Calculations on Mg2ZrSn(SO4)6 in R3 with r2SCANh yield a calculated minimum direct energy gap of 5.51 eV, a calculated energy gap including spin-orbit interaction of 5.46 eV, a density of 2.96 g/cm3 and an E_hull (compound itself excluded from the hull) of -5 meV/atom. With r²SCAN, we obtain for LiMoS2 in P-1 a magnetization M of 0.00 Bohr magnetons per atom.